First-principles data

Calculations on hexagonal MgCu5 intermetallic in P-62m with r2SCAN yield a phonon contribution to the basal-plane electrical resistivity at 300 K of 4.310 uOhm cm, a phonon resistivity ρph parallel to c at T = 300 K of 3.031 uOhm cm, an electron-phonon mass enhancement parameter λ of 0.215 and an electronic MFP λe (T = 300 K) of 22.20 nm.
With r2SCAN, we obtain for tetragonal SrAg5Cd intermetallic in I-4m2 (constrained to the SrAg5In lattice) a phonon contribution to the basal-plane electrical resistivity at 300 K of 11.06 uOhm cm, a phonon resistivity ρph parallel to c at T = 300 K of 14.63 uOhm cm, an electron-phonon mass enhancement parameter λ of 0.307 and an electronic MFP λe (T = 300 K) of 14.24 nm.
With r2SCAN, we obtain for tetragonal Hf3In2Al intermetallic in P4/mmm a phonon contribution to the basal-plane electrical resistivity at 300 K of 12.48 uOhm cm, a phonon resistivity ρph parallel to c at T = 300 K of 46.63 uOhm cm, an electron-phonon mass enhancement parameter λ of 0.329 and an electronic MFP λe (T = 300 K) of 8.018 nm.
With PBEsol, we obtain for hexagonal Sc3ZnC (scandium zinc carbide) in P63/m (constrained to the Sc3ZnO lattice) a phonon contribution to the basal-plane electrical resistivity at 300 K of 116.4 uOhm cm, a phonon resistivity ρph parallel to c at T = 300 K of 61.43 uOhm cm, an electron-phonon mass enhancement parameter λ of 0.664 and an electronic MFP λe (T = 300 K) of 2.018 nm.
Calculations on BaSrPdMg in R3m with r2SCAN yield a phonon contribution to the basal-plane electrical resistivity at 300 K of 42.50 uOhm cm, a phonon resistivity ρph parallel to c at T = 300 K of 41.20 uOhm cm, an electron-phonon mass enhancement parameter λ of 0.262 and an electronic MFP λe (T = 300 K) of 9.227 nm.
Calculations on tetragonal YTa2Ga4 intermetallic in I4/mmm with r2SCAN yield a phonon contribution to the basal-plane electrical resistivity at 300 K of 37.12 uOhm cm, a phonon resistivity ρph parallel to c at T = 300 K of 23.25 uOhm cm, an electron-phonon mass enhancement parameter λ of 0.365 and an electronic MFP λe (T = 300 K) of 6.715 nm.
With r2SCAN, we obtain for NiCu2Al in P4/mmm a phonon contribution to the basal-plane electrical resistivity at 300 K of 6.208 uOhm cm, a phonon resistivity ρph parallel to c at T = 300 K of 9.186 uOhm cm, an electron-phonon mass enhancement parameter λ of 0.231 and an electronic MFP λe (T = 300 K) of 12.87 nm.
Calculations on tetragonal Ta2AuMg intermetallic in P4/mmm (constrained to the Ta2AuAl lattice) with PBEsol (remark: doubtful) yield a phonon contribution to the basal-plane electrical resistivity at 300 K of 14.41 uOhm cm, a phonon resistivity ρph parallel to c at T = 300 K of 33.68 uOhm cm, an electron-phonon mass enhancement parameter λ of 0.472 and an electronic MFP λe (T = 300 K) of 6.703 nm.
Calculations on hexagonal ZrCuSn intermetallic in P-6m2 with r2SCAN (remark: doubtful) yield a phonon contribution to the basal-plane electrical resistivity at 300 K of 153.3 uOhm cm, a phonon resistivity ρph parallel to c at T = 300 K of 107.7 uOhm cm, an electron-phonon mass enhancement parameter λ of 0.503 and an electronic MFP λe (T = 300 K) of 4.685 nm.
Calculations on Ti4AsInN2 in P-6m2 (on the lattice of Ti4AuInN2) with PBEsol yield a phonon contribution to the basal-plane electrical resistivity at 300 K of 66.98 uOhm cm, a phonon resistivity ρph parallel to c at T = 300 K of 50.10 uOhm cm, an electron-phonon mass enhancement parameter λ of 0.477 and an electronic MFP λe (T = 300 K) of 3.922 nm.
Calculations on tetragonal ordered RuGe0.2Si0.8 in P4/mmm with PBEsol yield a phonon contribution to the basal-plane electrical resistivity at 300 K of 4.775 uOhm cm, a phonon resistivity ρph parallel to c at T = 300 K of 5.526 uOhm cm, an electron-phonon mass enhancement parameter λ of 0.157 and an electronic MFP λe (T = 300 K) of 36.45 nm.
With PBEsol, we obtain for tetragonal SrRu2As2 (strontium ruthenium arsenide) in I4/mmm a phonon contribution to the basal-plane electrical resistivity at 300 K of 47.77 uOhm cm, a phonon resistivity ρph parallel to c at T = 300 K of 26.37 uOhm cm, an electron-phonon mass enhancement parameter λ of 0.414 and an electronic MFP λe (T = 300 K) of 6.242 nm.
Calculations on TiZn3Ga3 in R-3m with PBEsol yield a phonon contribution to the basal-plane electrical resistivity at 300 K of 14.27 uOhm cm, a phonon resistivity ρph parallel to c at T = 300 K of 20.78 uOhm cm, an electron-phonon mass enhancement parameter λ of 0.287 and an electronic MFP λe (T = 300 K) of 11.70 nm.
Calculations on tetragonal LaTaGe (lanthanum tantalum germanide) in P4/nmm (constrained to the LaZrGe lattice) with r2SCAN yield a phonon contribution to the basal-plane electrical resistivity at 300 K of 55.78 uOhm cm, a phonon resistivity ρph parallel to c at T = 300 K of 120.3 uOhm cm, an electron-phonon mass enhancement parameter λ of 0.308 and an electronic MFP λe (T = 300 K) of 4.779 nm.
With r2SCAN, we obtain for hexagonal Sc2S (scandium sulfide) in P63mc (remark: doubtful) a phonon contribution to the basal-plane electrical resistivity at 300 K of 174.5 uOhm cm, a phonon resistivity ρph parallel to c at T = 300 K of 140.9 uOhm cm, an electron-phonon mass enhancement parameter λ of 0.909 and an electronic MFP λe (T = 300 K) of 2.524 nm.
With PBEsol, we obtain for rhombohedral RhPd intermetallic in R-3m a phonon contribution to the basal-plane electrical resistivity at 300 K of 8.952 uOhm cm, a phonon resistivity ρph parallel to c at T = 300 K of 7.418 uOhm cm, an electron-phonon mass enhancement parameter λ of 0.388 and an electronic MFP λe (T = 300 K) of 5.479 nm.